Simulation summary

VLaS₄ (I4₁/a) was studied in DFT-HSE06, where its calculated E_gap equals 1.64 eV.
Ni₇Re (P6̄m2) was studied in DFT (LDA), where its electronic density of states near the Fermi level (within about 0.2 eV) equals 1.339 states/eV per atom.
C₄Br₆ (C2/m) was studied in r2SCAN+D3(BJ) (remark: doubtful), where its m_h* (harmonic average over directions) equals 1.774 mₑ.
Pd₅Mn₄ (I4/mmm) was studied in DFT-PBEsol (remark: not the ground state), where its net magnetic moment μ equals 1.92 Bohr magnetons per atom.
CdLiKS₂ (C2/m) was studied in r2SCAN+rVV10, where its average electron effective mass equals 0.29 mₑ.
Within HSE12, ZrSi4C5 (P3m1) is found to have a calculated direct band gap of 1.935 eV.
Ni₃Pt₂Pd₂ (Cmmm) was studied in DFT-r2SCAN, where its volume equals 13.8 Å³/atom.
TiW₂S₂Se₂Te₂ (P3m1) was studied in r2SCAN+D3(BJ), where its ΔE_f equals -0.65 eV/atom.
Cr₂Se₃ (P3̄1c) (+1% (0001) biaxial strain) was studied in PBEsol+DMFT, where its maximum dynamically screened moment of a d shell in the paramagnetic state equals 3.282 Bohr magnetons and its maximum equal-time d-shell moment equals 3.510 Bohr magnetons.
Within vdW-DF-cx, Sn₄Au₃Ba₂As (P4̄m2) is found to have a calculated E_gap of 0.00 eV.
Within DFT-PBEsol, CdZn6Te7 (R3m) is found to have a m_h* (harmonic average over directions) of 0.263 mₑ.
TiLiRbF₆ (P312) was studied in DFT-PBEsol, where its Hill-averaged shear modulus G_H equals 12.84 GPa, its E_VRH equals 33.38 GPa, its elastic stiffness constant C11 equals 50.29 GPa, its elastic stiffness constant C12 equals 21.41 GPa and its elastic stiffness constant C13 equals 17.54 GPa.